First-principles data

1. scheelite-type calcium selenate: MACE-MPA-0 (machine-learned potential) energy of formation -1.8 eV/atom; vs measured: CaSeO4 (phase not stated): formation enthalpy -1112.1 kJ/mol (powder, 298 K, solution calorimetry)
2. Mo2S3Te, atomically thin sheet: HSE06 ionization energy 5.9 eV